Nb7V in I4/mmm
functional: DFT (r2SCAN)
cell parameter a: 4.625 Å
c: 13.06 Å

Ag$_{2}$RaS$_{4}$Sn in #23, (010) face, 14.5 Å thick film
functional: DFT (r2SCAN)
electron affinity: 4.00 eV

As$_{2}$CoRuSr in #119, barium replacing strontium (BaSr), substitution level 1/5
functional: DFT (r2SCAN)
ΔE$_{sub}$: -0.05 eV

CaPd$_{5}$Sc$_{4}$, (110)-oriented film, slab thickness of about 9 Å, surface indexed in the ordered cell
functional: DFT (r2SCAN)
density of states within about 0.2 eV of the Fermi energy: 0.592 states/eV per atom

Pb$_{2}$SSe$_{2}$Sn in #164
functional: MACE-MPA-0 (machine-learned potential)
bulk elastic modulus: 46 GPa

Al$_{2}$C$_{2}$Nb$_{3}$Zr in #156, phosphorus replacing carbon (PC) (next to 3 Nb and 3 Zr), substitution level 1/8
functional: DFT-PBEsol
density of states within about 0.4 eV of the Fermi energy: 0.406 states/eV per atom

CNi$_{6}$Zn$_{2}$ in #225, (111) face, 8.3 Å thick film
functional: DFT (r2SCAN)
WF: 5.20 eV

Rh$_{3}$W in #194, lanthanum replacing tungsten (LaW), substitution level 1/6
functional: hybrid DFT (HSE06)
density of states within about 0.4 eV of the Fermi energy: 0.557 states/eV per atom